SevenNet-l3i5 (machine-learned potential) run on BiBaLiI3Cl3 (P1, #1) (remark: doubtful: the cell and its end members may not have kept one structure) finished: enthalpy of mixing ΔH_mix from the P312 end members LiBaBiCl6 and LiBaBiI6 = -2.268 meV atom⁻¹